Simulation summary

- β-CuCNS [No. 186], gallium atom occupying a copper lattice site (GaCu), 1/8 substitution: AM05 (remark: doubtful: it includes the strain energy of another functional's geometry) substitutional energy 0.67 eV
- Mg5Ag4Cu [No. 123], zinc atom occupying a silver lattice site (ZnAg) (8-fold site), 1/16 substitution: SevenNet-0 (machine-learned potential) substitutional energy 0.28 eV
- GaS [R-3m], Zn substituting for S, 1 in 14: vdW-DF2 substitutional energy 3.03 eV
- Co5Pt7 [No. 8], nickel atom occupying a cobalt lattice site (NiCo) (site 4 of 5), 1/15 substitution: r2SCAN+rVV10 (remark: doubtful: it includes the strain energy of another functional's geometry) substitutional energy 0.09 eV
- Zr5FeSb3 [No. 193], bismuth atom occupying an antimony lattice site (BiSb), 1/12 substitution: DFT (r2SCAN) (remark: doubtful) substitutional energy 0.87 eV
- ZrTi2SnS8 [P3m1], Se substituting for S (site 2 of 8), 1 in 24: optB88-vdW (remark: doubtful: it includes the strain energy of another functional's geometry) substitutional energy 0.64 eV
- SnGeSi4 [I-4m2], Bi substituting for Sn, 1 in 5: hybrid DFT (HSE06) (remark: doubtful: it includes the strain energy of another functional's geometry) substitutional energy 1.34 eV
- Cr3Si-type Mo3Sn, yttrium atom occupying a molybdenum lattice site (YMo), 1/24 substitution: DFT (PBEsol) substitutional energy 0.44 eV
- RhSbS3, nickel atom occupying a rhodium lattice site (NiRh) in a sheet, 1/8 substitution: DFT (PBEsol) substitutional energy 0.64 eV
- Hf2FePdCu2Al2 [No. 25], gold atom occupying a palladium lattice site (AuPd), 1/4 substitution: BEEF-vdW (remark: doubtful: it includes the strain energy of another functional's geometry) substitutional energy 0.64 eV
- A15 Cr3Pt, manganese atom occupying a platinum lattice site (MnPt), 1/8 substitution: DFT (r2SCAN) substitutional energy 0.40 eV
- SnSb2Te4 [R-3m], Re substituting for Sb, 1 in 8: rVV10 substitutional energy 2.22 eV
- In2GaBSb4 [No. 25], lead atom occupying an indium lattice site (PbIn), 1/8 substitution: DFT (r2SCAN) substitutional energy 1.11 eV
- YScInN3 [C2], Ti substituting for In (site 1 of 2), 1 in 6: DFT (r2SCAN) substitutional energy -3.04 eV
- Sc6Ge2PS3 [No. 2], oxygen atom occupying a sulfur lattice site (OS) (site 1 of 2), 1/9 substitution: MACE-MPA-0 (machine-learned potential) substitutional energy -0.89 eV
- GeBi4Te7 [No. 164], titanium atom occupying a germanium lattice site (TiGe), 1/4 substitution: r2SCAN+rVV10 substitutional energy -1.03 eV
- MAX-phase V2GaC, magnesium atom occupying a vanadium lattice site (Mg_V), 1/16 substitution: DFT (PBEsol) substitutional energy 2.02 eV
- KC [No. 142], phosphorus atom occupying a carbon lattice site (PC), 1/16 substitution: WC (remark: doubtful: it includes the strain energy of another functional's geometry) substitutional energy 0.34 eV
- InS [No. 58], rhodium atom occupying an indium lattice site (RhIn), 1/16 substitution: MACE-MPA-0 (machine-learned potential) substitutional energy 1.17 eV
- HfZr2MoC4 [No. 2], germanium atom occupying a carbon lattice site (GeC) (next to 2 Hf, 1 Mo and 3 Zr), 1/16 substitution: r2SCAN+SOC (remark: doubtful: it includes the strain energy of another functional's geometry) substitutional energy 3.23 eV
- 4H-Ge, substitutional bromine impurity (BrGe) (site 2 of 2), 1/32 substitution: MACE-MPA-0 (machine-learned potential) (remark: doubtful: the cell, or its vacuum, may be too small for this result) substitutional energy 1.28 eV
- Li4MoO5 [No. 2], bromine atom occupying an oxygen lattice site (BrO) (site 2 of 5), 1/20 substitution: r2SCAN+D3(BJ)-ATM substitutional energy 3.56 eV
- TiS [No. 194], vanadium atom occupying a titanium lattice site, 1/18 substitution: PET-OMAD-S (machine-learned potential) substitutional energy 1.19 eV
- Ni8In2P [No. 123], sulfur atom occupying a phosphorus lattice site (SP), 1/4 substitution: DFT (r2SCAN) substitutional energy 0.80 eV
- Ba2Pd4ZnAs3 [P-4m2], Cu substituting for Pd (site 2 of 3), 1 in 16: DFT (PBEsol) substitutional energy 0.50 eV
- alpha-TiAu, bismuth atom occupying a titanium lattice site (BiTi), 1/16 substitution: PET-MAD-S 1.6 (machine-learned potential) substitutional energy 2.13 eV
- CaPd4Sn2 [No. 140], cadmium atom occupying a palladium lattice site (CdPd), 1/16 substitution: r2SCAN+D3(BJ)-ATM (remark: doubtful: it includes the strain energy of another functional's geometry) substitutional energy 0.92 eV
- TaGe2 [No. 153], gallium atom occupying a germanium lattice site (GaGe), 1/18 substitution: BLYP (remark: doubtful: it includes the strain energy of another functional's geometry) substitutional energy -0.33 eV
- H4MnAs3NS6 [No. 146], oxygen atom occupying a nitrogen lattice site (ON), 1/4 substitution: optPBE-vdW (remark: doubtful: it includes the strain energy of another functional's geometry) substitutional energy 1.72 eV
- Ga7BAs4Sb4 [Amm2], Se substituting for As (site 1 of 3), 1 in 8: DFT (r2SCAN) (remark: doubtful) substitutional energy 0.43 eV
- CaC2-type YC2, chlorine atom occupying a carbon lattice site (ClC), 1/16 substitution: DFT (r2SCAN) substitutional energy 1.41 eV
- TaCo2Al [No. 225], sodium atom occupying a tantalum lattice site (NaTa), 1/8 substitution: DFT (PBEsol) substitutional energy 2.36 eV